Computed values

F-covered monoclinic HfO₂(1̄11), 18.3 F atoms/nm², ligand transfer F* + BCl3 → Cl* + BFCl2, which hands Cl to a top Hf atom (originally bonded to 5 F and 3 O; already with 2 Cl in place of as many F; already 2.8 Å from its original site), 1.31 nm² cell / rev-vdW-DF2//r2SCAN+rVV10 (remark: not checked against measurements; the starting surface has a lower form; the surface is metastable, as it has a lower form) / reactant adsorption energy before reaction (negative means binding) -0.47 eV / energy of reaction from isolated reactants to desorbed products, with the surface in its most stable structure found -0.39 eV
isolated Mo adatom on Cu(100) whose top layer contains In at a fraction of 1/4 / transition-state theory on r2SCAN+rVV10 (remark: not checked against measurements; the adatom is metastable, as it's lower once it enters or rearranges the surface; the adatom is partly embedded, or the surface buckles under it; functionals disagree on its spin; the added element's arrangement is assumed) / site-to-site jump frequency per path along the easiest direction at 25 °C 1.2e+06 s⁻¹ / site-to-site jump frequency per path along the easiest direction at 100 °C 2.2e+07 s⁻¹ / site-to-site jump frequency per path along the easiest direction at 250 °C 6e+08 s⁻¹ / site-to-site jump frequency per path along the easiest direction at 400 °C 3.7e+09 s⁻¹
gas-phase reaction Ti(NMe2)3(OCH2CF3) → Ti(NMe2)3 + OCH2CF3 / r2SCAN-D4//PBE0-D3(BJ) (remark: not checked against measurements) / enthalpy of bond dissociation at 298 K 453.2 kJ/mol
HZO [Pc], Ga_Hf center, net spin 1 μB at charge -2 and 0 μB at charge -3 / r2SCAN (remark: one charge is never the lowest (negative U); the same atoms are lower as another defect; such values missed their lab check) / reorganisation energy λ for q = -2, starting at the q = -3 equilibrium geometry 1.53 eV / Huang–Rhys S of the final charge state -2 after a vertical transition at the geometry of charge state -3 62 / 1D effective phonon energy ħΩ, charge -2, -2/-3 CCD 21 meV / 1D effective phonon energy ħΩ, charge -3, -2/-3 CCD 19 meV
isolated neutral Ni–W diatomic system, lowest electronic state found / scalar-relativistic r2SCAN / splitting between the two lowest-energy electron configurations found (R = 1.1 Å) 0.44 eV / splitting between the two lowest-energy electron configurations found (R = 1.2 Å) 0.22 eV / splitting between the two lowest-energy electron configurations found (R = 1.3 Å) 0.03 eV / splitting between the two lowest-energy electron configurations found (R = 1.4 Å) 0.13 eV / splitting between the two lowest-energy electron configurations found (R = 1.5 Å) 0.27 eV / splitting between the two lowest-energy electron configurations found (R = 1.6 Å) 0.36 eV
Cl/Si(001)-(2×1), reaction Ge (second layer) + Si (top layer) → Ge (top layer) + Si (second layer) (direct exchange between the top two layers; the two bonded atoms swap places directly, with no adatom or vacancy to help), 2.36 nm² cell / HSE06-D3(BJ)//r2SCAN+rVV10 (remark: not checked against measurements) / activation energy 3.71 eV / reverse barrier height E_b,rev 3.37 eV
Ti in place of one Ta atom 2.2 Å below the Ta(110) surface / r2SCAN+rVV10 on rescaled rev-vdW-DF2 geometries (remark: the same calculation in rev-vdW-DF2 missed its lab check on pure metals) / E_sub (Ti replacing Ta, solid Ti and Ta as references) 0.13 eV / E_seg (vs. equivalent site 4.6 Å deep, negative when this site is preferred) -0.04 eV
MIM structure with a monoclinic HfO₂(010) dielectric and TiN(001) electrodes, Hf atom (bonded to 3 O at 1.92 to 2.04 Å and 1 N at 1.95 Å; bonded to the added N; 3.0 Å into the monoclinic HfO2(010) from the electrode's outer plane) at N on O's site (2.1 Å into the monoclinic HfO2(010) from the electrode's outer plane) in a stack / PBEsol ΔSCF on r2SCAN geometries (remark: atoms' shifts narrowly missed their lab check; one small model of the interface; the stack has a lower, rebuilt form; includes a wider rearrangement of the stack; atoms move off their sites; a final state screened by an electron from the metal, up to 1 eV under the poorly screened one; the oxide's binding energies are probably too high) / Hf 4f binding energy relative to gas-phase HfF₄ (solid referenced to the Fermi level, gas to the vacuum level) -8.91 eV